Simulation summary

We ran r²SCAN on Ca4AuIn (C2/c) and found that its L* is 85, its CIE 1976 a* coordinate is 0.00, its CIELAB b* is 7 and its CIELAB chroma is 7.
We ran r²SCAN on Ba2Ag3Ga4Al (P-4m2) and found that its L* is 80, its CIE 1976 a* coordinate is 4, its CIELAB b* is 7 and its CIELAB chroma is 8.
When Ni2ZrSi (P6_3/mmc, hexagonal) is calculated with r²SCAN, the L* is 73, the CIE 1976 a* coordinate is -6, the CIELAB b* is 2 and the CIELAB chroma is 6.
When La3Ni3Zn (Cmcm) is calculated with r²SCAN, the L* is 80, the CIE 1976 a* coordinate is -1, the CIELAB b* is -1 and the CIELAB chroma is 1.
When Ca2Ir4InSn3 (P-4m2) is calculated with r²SCAN, the L* is 80, the CIE 1976 a* coordinate is -2, the CIELAB b* is 6 and the CIELAB chroma is 6.
We ran r²SCAN on Sr2ZnSbO6 (I4/m) and found that its L* is 17, its CIE 1976 a* coordinate is 8, its CIELAB b* is -15 and its CIELAB chroma is 17.
We ran r²SCAN on RhCu4Zn5 (P4/mmm, tetragonal) and found that its L* is 85, its CIE 1976 a* coordinate is 4, its CIELAB b* is 9 and its CIELAB chroma is 10.
We ran r²SCAN on Nb5Ru6Ga (C2/m, monoclinic) and found that its L* is 81, its CIE 1976 a* coordinate is 0.00, its CIELAB b* is -1 and its CIELAB chroma is 1.
When ordered Hf0.25Zr0.75Pd (Pm, monoclinic) is calculated with r²SCAN, the L* is 77, the CIE 1976 a* coordinate is -1, the CIELAB b* is 9 and the CIELAB chroma is 9.
We ran r²SCAN on Ba3Au4Ga4 (Immm) and found that its L* is 81, its CIE 1976 a* coordinate is 0.00, its CIELAB b* is 3 and its CIELAB chroma is 3.
We ran r²SCAN on MgZr5In4 (P4/mmm, tetragonal) and found that its L* is 73, its CIE 1976 a* coordinate is 2, its CIELAB b* is -1 and its CIELAB chroma is 2.
We ran r²SCAN on Nb3RhC (Cmcm, orthorhombic) and found that its L* is 80, its CIE 1976 a* coordinate is 0.00, its CIELAB b* is 4 and its CIELAB chroma is 4.
When Mn2Ru (Fd-3m, cubic) is calculated with r²SCAN, the L* is 82, the CIE 1976 a* coordinate is 1, the CIELAB b* is 1 and the CIELAB chroma is 1.
We ran r²SCAN on Sc2FeRu3 (R-3m, rhombohedral) and found that its L* is 86, its CIE 1976 a* coordinate is -1, its CIELAB b* is 4 and its CIELAB chroma is 4.
We ran r²SCAN on Sr2CuAu4Sn3 (P-4m2, tetragonal) and found that its L* is 82, its CIE 1976 a* coordinate is -6, its CIELAB b* is 2 and its CIELAB chroma is 6.
We ran r²SCAN on Eu2O2Te (I4/mmm, tetragonal) and found that its L* is 35, its CIE 1976 a* coordinate is -1, its CIELAB b* is -13 and its CIELAB chroma is 13.
We ran r²SCAN on Ca3Ag7Ga4 (C2/m, monoclinic) and found that its L* is 86, its CIE 1976 a* coordinate is 1, its CIELAB b* is 4 and its CIELAB chroma is 4.
We ran r²SCAN on V6SiP (Pm-3, cubic) and found that its L* is 82, its CIE 1976 a* coordinate is 0.00, its CIELAB b* is 1 and its CIELAB chroma is 1.
When LaScMg2Ag4 (R-3m) is calculated with r²SCAN, the L* is 81, the CIE 1976 a* coordinate is -3, the CIELAB b* is 6 and the CIELAB chroma is 7.
When La2Ru (P42/mnm) is calculated with r²SCAN, the L* is 78, the CIE 1976 a* coordinate is -1, the CIELAB b* is 2 and the CIELAB chroma is 2.
When YPt2B2 (C2/c, monoclinic) is calculated with r²SCAN, the L* is 72, the CIE 1976 a* coordinate is 1, the CIELAB b* is 7 and the CIELAB chroma is 7.
When Sc3GaAl2 (P4/mmm, tetragonal) is calculated with r²SCAN, the L* is 82, the CIE 1976 a* coordinate is 0.00, the CIELAB b* is 4 and the CIELAB chroma is 4.
We ran r²SCAN on Ca2Al3 (Fdd2) and found that its L* is 84, its CIE 1976 a* coordinate is 0.00, its CIELAB b* is 6 and its CIELAB chroma is 6.
When Sc12MoC7 (R-3) is calculated with r²SCAN, the L* is 70, the CIE 1976 a* coordinate is -1, the CIELAB b* is 8 and the CIELAB chroma is 8.
We ran r²SCAN on LaSc2Ir9 (R-3m, rhombohedral) and found that its L* is 85, its CIE 1976 a* coordinate is -1, its CIELAB b* is 2 and its CIELAB chroma is 3.
When V2Co2Rh (P4/mbm) is calculated with r²SCAN, the L* is 84, the CIE 1976 a* coordinate is -1, the CIELAB b* is -2 and the CIELAB chroma is 2.
When ordered YGe0.75Si0.25 (Pmm2, orthorhombic) is calculated with r²SCAN, the L* is 70, the CIE 1976 a* coordinate is 1, the CIELAB b* is -5 and the CIELAB chroma is 5.
When Mg4NiAu2 (R-3m, rhombohedral) is calculated with r²SCAN, the L* is 83, the CIE 1976 a* coordinate is 5, the CIELAB b* is -3 and the CIELAB chroma is 6.
We ran r²SCAN on ScZrZn4 (F-43m) and found that its L* is 79, its CIE 1976 a* coordinate is 2, its CIELAB b* is 14 and its CIELAB chroma is 14.
When Ti5C4N (Immm, orthorhombic) is calculated with r²SCAN, the L* is 72, the CIE 1976 a* coordinate is 1, the CIELAB b* is -1 and the CIELAB chroma is 2.
We ran r²SCAN on ScZnAlSn (Pmmm, orthorhombic) and found that its L* is 84, its CIE 1976 a* coordinate is -2, its CIELAB b* is 0.00 and its CIELAB chroma is 2.
When Zn8In (I4/mmm) is calculated with r²SCAN, the L* is 94, the CIE 1976 a* coordinate is 7, the CIELAB b* is 6 and the CIELAB chroma is 10.